{"formula": "(Al, F) co-doped rutile TiO2 with 1 Al replacing Ti and 1 F replacing O in 8 formula units", "case": "most stable structure found, monoclinic Cm, (110) film epitaxially constrained to RuO2, axes referred to ideal rutile with a ≤ b", "xc": "LDA", "remark": "not checked against measurements; the cell is polar, so this may be a frozen ferroelectric's response; undoped rutile TiO2 comes out much too soft; includes local shifts around the defects", "polarization P from ionic displacements and formal charges [μC/cm2]": 23.2}
{"formula": "8-formula-unit BaTiO3 perovskite supercell with 6 Hf substituted for Ti", "case": "one quasi-random cell, stress-free, space group Pmc21, pseudocubic axes a ≤ b ≤ c", "xc": "LDA", "remark": "not checked against measurements; the cell is polar, so this may be a frozen ferroelectric's response; its symmetry isn't settled; includes local shifts around the defects", "polarization P from ionic displacements and formal charges [μC/cm2]": 7.3}
{"formula": "Al-substituted rutile TiO2 (16-f.u. supercell, 2 Al_Ti, 1 oxygen vacancy)", "case": "lowest arrangement found, (001) film at -1% biaxial strain, space group Fmm2, the ideal rutile cell's axes a ≤ b", "xc": "r2SCAN+rVV10", "remark": "not checked against measurements; the rutile cell can't hold a distortion that may lower it; functionals disagree on whether it's polar; the cell is polar, so this may be a frozen ferroelectric's response; undoped rutile TiO2 comes out much too soft; includes local shifts around the defects", "polarization P from ionic displacements and formal charges [μC/cm2]": 7.6}
{"formula": "CaTiO3 perovskite with 2 Ga on Ti sites and 1 oxygen vacancy per 8 f.u.", "case": "lowest in energy of the configurations tested, no applied stress, space group Pm, referred to pseudocubic axes a ≤ b ≤ c", "xc": "LDA", "remark": "not checked against measurements; the cell is polar, so this may be a frozen ferroelectric's response; includes local shifts around the defects", "polarization P from ionic displacements and formal charges [μC/cm2]": 3.3}
{"formula": "SrTiO3 perovskite with 2 Nb on Ti sites and 1 strontium vacancy per 4 f.u.", "case": "most stable configuration found, fully relaxed, C2 symmetry, pseudocubic a ≤ b ≤ c", "xc": "PBEsol", "remark": "not checked against measurements; the cell is polar, so this may be a frozen ferroelectric's response; omits the quantum motion that keeps real SrTiO3 non-polar; includes local shifts around the defects", "polarization P from ionic displacements and formal charges [μC/cm2]": 15.0}
{"formula": "(Al, F) co-doped rutile TiO2 with 1 Al replacing Ti and 1 F replacing O in 8 formula units", "case": "lowest-energy config. found, (001) film, ε_biaxial = 0%, SG Cm, ideal rutile axes a ≤ b", "xc": "PBEsol", "remark": "not checked against measurements; the cell is polar, so this may be a frozen ferroelectric's response; undoped rutile TiO2 comes out much too soft; includes local shifts around the defects", "polarization P from ionic displacements and formal charges [μC/cm2]": 10.3}
{"formula": "CaTiO3-based perovskite alloy with 1 Y on the Ti sublattice and 1 F on the O sublattice per 8 formula units", "case": "most stable configuration found, fully relaxed, P1 symmetry, pseudocubic a ≤ b ≤ c", "xc": "LDA", "remark": "not checked against measurements; the cell is polar, so this may be a frozen ferroelectric's response; includes local shifts around the defects", "polarization P from ionic displacements and formal charges [μC/cm2]": 7.5}
{"formula": "rutile TiO2 with 2 Nd for Ti and 1 O vacancy in 12 formula units", "case": "lowest arrangement found, stress-free, space group P1, the ideal rutile cell's axes a ≤ b", "xc": "r2SCAN+rVV10", "remark": "not checked against measurements; the rutile cell is partly reconstructed; the rutile cell can't hold a distortion that may lower it; an anion lies between two sites, so this means little; the cell is polar, so this may be a frozen ferroelectric's response; undoped rutile TiO2 comes out much too soft; includes local shifts around the defects", "polarization P from ionic displacements and formal charges [μC/cm2]": 23.6}
{"formula": "Al-doped SrTiO3 perovskite with 1 Al on Ti sites and 1 interstitial hydrogen per 8 f.u.", "case": "most stable configuration found, fully relaxed, P1 symmetry, pseudocubic a ≤ b ≤ c", "xc": "PBEsol", "remark": "not checked against measurements; the cell is polar, so this may be a frozen ferroelectric's response; omits the quantum motion that keeps real SrTiO3 non-polar; includes local shifts around the defects", "polarization P from ionic displacements and formal charges [μC/cm2]": 11.5}
{"formula": "(111) superlattice composed of the perovskites SrTiO3 and BaTiO3", "case": "3 and 1 cation planes in turn, stress-free, space group Cm, pseudocubic axes a ≤ b ≤ c", "xc": "r2SCAN+rVV10", "remark": "not checked against measurements; the cell is polar, so this may be a frozen ferroelectric's response; omits the quantum motion that keeps real SrTiO3 non-polar", "polarization P from ionic displacements and formal charges [μC/cm2]": 14.4}
{"formula": "perovskite (SrTiO3)_8 cell with La occupying 1 and Na occupying 1 of the Sr positions", "case": "most stable configuration found, fully relaxed, C2 symmetry, pseudocubic a ≤ b ≤ c", "xc": "r2SCAN+rVV10", "remark": "not checked against measurements; functionals disagree on whether it's polar; the cell is polar, so this may be a frozen ferroelectric's response; omits the quantum motion that keeps real SrTiO3 non-polar; includes local shifts around the defects", "polarization P from ionic displacements and formal charges [μC/cm2]": 6.1}
{"formula": "Y-substituted rutile TiO2 (16-f.u. supercell, 2 Y_Ti, 1 oxygen vacancy)", "case": "stress-free P1 cell, most stable atomic arrangement found, axes from the ideal rutile unit cell (a ≤ b)", "xc": "r2SCAN+rVV10", "remark": "not checked against measurements; the rutile cell is partly reconstructed; the rutile cell can't hold a distortion that may lower it; the cell is polar, so this may be a frozen ferroelectric's response; undoped rutile TiO2 comes out much too soft; includes local shifts around the defects", "polarization P from ionic displacements and formal charges [μC/cm2]": 11.9}
{"formula": "silicon-alloyed rutile TiO2 containing 1 Si in place of Ti per 8 formula units", "case": "(110) film coherently strained to RuO2, space group P1, ideal rutile axes with a ≤ b", "xc": "LDA", "remark": "not checked against measurements; for one orientation of the dopants; the cell is polar, so this may be a frozen ferroelectric's response; undoped rutile TiO2 comes out much too soft; includes local shifts around the defects", "polarization P from ionic displacements and formal charges [μC/cm2]": 12.8}
{"formula": "anatase-type TiO2 containing 1 oxygen vacancy and 2 Ti-site Dy for every 16 formula units", "case": "lowest-energy config. found, stress σ = 0, s.g. P1, ideal anatase axes a ≤ b", "xc": "PBEsol", "remark": "not checked against measurements; the anatase cell is probably only metastable; functionals disagree on whether it's polar; the cell is polar, so this may be a frozen ferroelectric's response; includes local shifts around the defects", "polarization P from ionic displacements and formal charges [μC/cm2]": 3.3}
{"formula": "In/Mo co-substituted anatase TiO2 with 2 In and 1 Mo on the Ti sublattice per 8 f.u.", "case": "lowest-energy config. found, stress σ = 0, s.g. P1, ideal anatase axes a ≤ b", "xc": "LDA", "remark": "not checked against measurements; the cell is polar, so this may be a frozen ferroelectric's response; includes local shifts around the defects", "polarization P from ionic displacements and formal charges [μC/cm2]": 4.3}
{"formula": "perovskite BaTiO3 with 3 Zr for Ti in 8 formula units", "case": "one quasi-random cell, stress-free, space group Cm, pseudocubic axes a ≤ b ≤ c", "xc": "PBEsol", "remark": "not checked against measurements; the cell is polar, so this may be a frozen ferroelectric's response; includes local shifts around the defects", "polarization P from ionic displacements and formal charges [μC/cm2]": 18.5}
{"formula": "(La, Na) co-doped Ruddlesden-Popper Sr3Ti2O7 (2 La and 2 Na on Sr sites per 2 formula units)", "case": "lowest arrangement found, stress-free, space group Cc, the ideal Ruddlesden-Popper cell's axes a ≤ b", "xc": "LDA", "remark": "not checked against measurements; the cell is polar, so this may be a frozen ferroelectric's response; includes local shifts around the defects", "polarization P from ionic displacements and formal charges [μC/cm2]": 11.9}
{"formula": "(Be, F) co-doped rutile TiO2 with 1 Be replacing Ti and 2 F replacing O in 8 formula units", "case": "lowest-energy arrangement identified, zero stress, space group Cm (No. 8), axes of the ideal rutile cell with a ≤ b", "xc": "PBEsol", "remark": "not checked against measurements; the cell is polar, so this may be a frozen ferroelectric's response; undoped rutile TiO2 comes out much too soft; includes local shifts around the defects", "polarization P from ionic displacements and formal charges [μC/cm2]": 15.2}
{"formula": "4-formula-unit SrTiO3 perovskite supercell with 1 Ba substituted for Sr", "case": "(001) film clamped to the lattice of SrRuO3, space group Pm, pseudocubic axes a ≤ b", "xc": "PBEsol", "remark": "not checked against measurements; for one orientation of the dopants; the cell is polar, so this may be a frozen ferroelectric's response; omits the quantum motion that keeps real SrTiO3 non-polar; includes local shifts around the defects", "polarization P from ionic displacements and formal charges [μC/cm2]": 15.8}
{"formula": "perovskite BaTiO3", "case": "(111) film at 0% biaxial strain, space group R3m, pseudocubic axes a ≤ b ≤ c", "xc": "LDA", "remark": "not checked against measurements; functionals give different space groups; the cell is polar, so this may be a frozen ferroelectric's response", "polarization P from ionic displacements and formal charges [μC/cm2]": 17.6}
{"formula": "8-formula-unit SrTiO3 perovskite supercell with 4 Ca substituted for Sr", "case": "(001) layer, ε_biaxial = +2%, one quasi-random configuration, SG Pm, pseudocubic setting with a ≤ b", "xc": "PBEsol", "remark": "not checked against measurements; the perovskite cell's tilts and polarity may come from its cation order; for one orientation of the dopants; the cell is polar, so this may be a frozen ferroelectric's response; omits the quantum motion that keeps real SrTiO3 non-polar; includes local shifts around the defects", "polarization P from ionic displacements and formal charges [μC/cm2]": 36.9}
{"formula": "rutile TiO2 with 1 Ti replaced by Ga and 1 by Sb in a supercell of 8 formula units", "case": "zero-stress geometry, most favorable configuration found, SG Imm2, directions from the ideal rutile cell, a ≤ b", "xc": "PBEsol", "remark": "not checked against measurements; the cell is polar, so this may be a frozen ferroelectric's response; undoped rutile TiO2 comes out much too soft; includes local shifts around the defects", "polarization P from ionic displacements and formal charges [μC/cm2]": 7.5}
{"formula": "4-formula-unit SrTiO3 perovskite supercell with 1 Hf substituted for Ti", "case": "coherent epitaxial (001) film on SrVO3 substrate, space group P4, axes a_pc ≤ b_pc", "xc": "PBEsol", "remark": "not checked against measurements; for one orientation of the dopants; the cell is polar, so this may be a frozen ferroelectric's response; omits the quantum motion that keeps real SrTiO3 non-polar; includes local shifts around the defects", "polarization P from ionic displacements and formal charges [μC/cm2]": 14.4}
{"formula": "SrTiO3-based perovskite alloy with 1 Nb on the Ti sublattice and 1 N on the O sublattice per 8 formula units", "case": "most stable configuration found, fully relaxed, P1 symmetry, pseudocubic a ≤ b ≤ c", "xc": "PBEsol", "remark": "not checked against measurements; the cell is polar, so this may be a frozen ferroelectric's response; omits the quantum motion that keeps real SrTiO3 non-polar; includes local shifts around the defects", "polarization P from ionic displacements and formal charges [μC/cm2]": 17.6}